Calculated properties

Compound & Symmetry & Case & Functional & Remark & Result \\
\hline
copper monoxide (CuO) & P4$_{2}$/mmc & (101) face, 10.1 Å slab & r2SCAN meta-GGA & - & average distance from each atom to its closest neighbor 1.878 angstrom; vertical distance between the film's topmost and bottommost nuclei 8.557 angstrom; minimum distance between any two atoms 1.831 angstrom \\
TlI & Fm-3m & (001) surface, 10.7 Å film & DFT (PBE) & - & average distance from each atom to its closest neighbor 3.478 angstrom; vertical distance between the film's topmost and bottommost nuclei 7.017 angstrom; minimum distance between any two atoms 3.448 angstrom \\
In3GaTe2Se2 & C2 & (100) surface, 4.1 Å film & r2SCAN meta-GGA & - & average distance from each atom to its closest neighbor 2.662 angstrom; vertical distance between the film's topmost and bottommost nuclei 3.138 angstrom; minimum distance between any two atoms 2.453 angstrom \\
In$_{5}$P$_{4}$Sb & I-4m2 & (100) face, 6.4 Å slab & DFT (PBEsol) & - & average distance from each atom to its closest neighbor 2.567 angstrom; vertical distance between the film's topmost and bottommost nuclei 5.194 angstrom; minimum distance between any two atoms 2.530 angstrom \\
Hg$_{3}$AsSe$_{4}$I & P6$_{3}$mc & 2D sheet, 2-layer & PBE+D3(BJ) & - & average distance from each atom to its closest neighbor 2.579 angstrom; vertical distance between the top and bottom atoms 8.531 angstrom; average interlayer distance d 5.028 angstrom \\
WMo$_{4}$C$_{5}$ & Amm2 & (010) face, 21.7 Å slab & DFT (PBEsol) & - & average distance from each atom to its closest neighbor 2.154 angstrom; vertical distance between the film's topmost and bottommost nuclei 20.07 angstrom; minimum distance between any two atoms 2.021 angstrom \\
Ga2AsN & Cm & (010) surface, 5.3 Å film & DFT (PBEsol) & - & average distance from each atom to its closest neighbor 2.024 angstrom; vertical distance between the film's topmost and bottommost nuclei 4.522 angstrom; minimum distance between any two atoms 1.854 angstrom \\
zinc-blende ZnO & - & (110) face, 4.8 Å slab & DFT (PBEsol) & - & average distance from each atom to its closest neighbor 1.890 angstrom; vertical distance between the film's topmost and bottommost nuclei 3.248 angstrom; minimum distance between any two atoms 1.853 angstrom \\
IrCuAl$_{4}$ & I422 & (100) face, 12.2 Å slab & DFT (PBE) & - & average distance from each atom to its closest neighbor 2.509 angstrom; vertical distance between the film's topmost and bottommost nuclei 10.88 angstrom; minimum distance between any two atoms 2.449 angstrom \\
Ni$_{3}$In$_{2}$Sb$_{2}$ & C2/m & (001) face, 10.3 Å slab & DFT (PBE) & - & average distance from each atom to its closest neighbor 2.572 angstrom; vertical distance between the film's topmost and bottommost nuclei 8.509 angstrom; minimum distance between any two atoms 2.509 angstrom \\
lithium tetrathiophosphate (Li$_{3}$PS$_{4}$) & I-42m & (100) face, 8.3 Å slab & DFT (PBEsol) & - & average distance from each atom to its closest neighbor 2.153 angstrom; vertical distance between the film's topmost and bottommost nuclei 8.090 angstrom; minimum distance between any two atoms 2.012 angstrom \\
MoSi2 & - & (100) film, about 8 Å thick, with Nb for the outermost Mo & DFT (PBEsol) & - & average distance from each atom to its closest neighbor 2.583 angstrom; vertical distance between the top and bottom atoms 6.436 angstrom; nearest-neighbour distance from a substitution site to the rest of the slab 2.619 angstrom \\
Li3AlGa2O6 & C2/m & (100) surface, 12.6 Å film & DFT (PBEsol) & - & average distance from each atom to its closest neighbor 1.871 angstrom; vertical distance between the film's topmost and bottommost nuclei 11.29 angstrom; minimum distance between any two atoms 1.770 angstrom \\
LuSc$_{2}$N$_{3}$ & Immm & (010) face, 4.6 Å slab & DFT (PBE) & - & average distance from each atom to its closest neighbor 2.167 angstrom; vertical distance between the film's topmost and bottommost nuclei 2.404 angstrom; minimum distance between any two atoms 2.136 angstrom \\
ZnBi$_{2}$Se$_{4}$ & R-3m & 2D sheet, number of layers: 1 & PBE+D3(BJ) & - & average distance from each atom to its closest neighbor 2.776 angstrom; vertical distance between the top and bottom atoms 10.00 angstrom; cell parameter a 4.031 angstrom \\
Re$_{3}$Ni & - & slab cut parallel to the (0001) plane, ~9 Å thick, outermost Ni replaced by Co & DFT (PBE) & - & average distance from each atom to its closest neighbor 2.589 angstrom; vertical distance between the top and bottom atoms 6.423 angstrom; nearest-neighbour distance from a substitution site to the rest of the slab 2.576 angstrom \\
wurtzite indium monoarsenide & P6$_{3}$mc & (10-10) face, 7.5 Å slab & DFT (PBE) & - & average distance from each atom to its closest neighbor 2.634 angstrom; vertical distance between the film's topmost and bottommost nuclei 5.695 angstrom; minimum distance between any two atoms 2.596 angstrom \\
Mg$_{2}$CdZnO$_{4}$ & Amm2 & (010) face, 4.0 Å slab & DFT (PBE) & - & average distance from each atom to its closest neighbor 1.942 angstrom; vertical distance between the film's topmost and bottommost nuclei 2.895 angstrom; minimum distance between any two atoms 1.897 angstrom \\
hafnium(IV) oxide (HfO$_{2}$) & - & slab cut parallel to the (100) plane, ~12 Å thick, outermost O replaced by S & DFT (PBEsol) & - & average distance from each atom to its closest neighbor 2.088 angstrom; vertical distance between the top and bottom atoms 12.50 angstrom; nearest-neighbour distance from a substitution site to the rest of the slab 2.404 angstrom \\
AgCu3O2 & R-3m & (0001) surface, 6.2 Å film & DFT (PBE) & - & average distance from each atom to its closest neighbor 1.924 angstrom; vertical distance between the film's topmost and bottommost nuclei 5.063 angstrom; minimum distance between any two atoms 1.823 angstrom \\
Hg$_{2}$SiO$_{4}$ & Fddd & 2D sheet, number of layers: 1 & PBE+D3(BJ) & - & average distance from each atom to its closest neighbor 1.736 angstrom; vertical distance between the top and bottom atoms 2.081 angstrom; cell parameter a 6.567 angstrom; lattice constant b 10.80 angstrom \\
tetragonal barium iron arsenide & - & (101) face, 7.5 Å slab & DFT (PBEsol) & doubtful & average distance from each atom to its closest neighbor 2.460 angstrom; vertical distance between the film's topmost and bottommost nuclei 5.564 angstrom; minimum distance between any two atoms 2.226 angstrom \\
corundum-type dirhodium trioxide & - & (0001) face, 18.7 Å slab & DFT (PBE) & - & average distance from each atom to its closest neighbor 2.019 angstrom; vertical distance between the film's topmost and bottommost nuclei 17.39 angstrom; minimum distance between any two atoms 1.923 angstrom \\
TaW & Cmmm & (100) face, 9.7 Å slab & DFT (PBE) & - & average distance from each atom to its closest neighbor 2.720 angstrom; vertical distance between the film's topmost and bottommost nuclei 7.977 angstrom; minimum distance between any two atoms 2.658 angstrom \\